Compound	Space group	Case	Method	Remark	Result
4H-SiC	-	Arᵢ defect, best-case growth conditions for incorporation, μ_Ar = 0 eV with the elemental standard state as zero	r2SCAN with HSE06 band edges	a lower state may be missing; not checked against measurements	defect formation energy of the +2 charge state for E_F at the valence band edge 10.65 eV; defect formation energy of the +1 charge state for E_F at the valence band edge 12.02 eV; defect formation energy of the 0 charge state for E_F at the valence band edge 13.78 eV; defect formation energy E^f for a mid-gap Fermi level 13.59 eV
ordered Hf₀.₅Zr₀.₅O₂	P1̄, No. 2	H_O defect, ordered alloy, host site 2i (neighbors: 1 × Hf, 2 × Zr, 1 × O, ⟨d⟩ = 2.20 Å), growth limit of lowest defect formation energy, μ − μ(element) = -0.71 eV for H and -5.38 eV for O	r2SCAN with HSE06 band edges + a polaron self-interaction correction	not checked against measurements	defect formation energy of the 0 charge state for E_F at the valence band edge 1.25 eV
ZrO2	Pca21	La on Zr's site, in the growth that favours it most, with chemical potentials relative to the elements of -8.05 eV for La and -8.99 eV for Zr	r2SCAN with HSE06 band edges	not checked against measurements	defect formation energy of the +1 charge state for E_F at the valence band edge 1.81 eV; defect formation energy of the -1 charge state for E_F at the valence band edge 3.55 eV; defect formation energy E^f for a mid-gap Fermi level 0.80 eV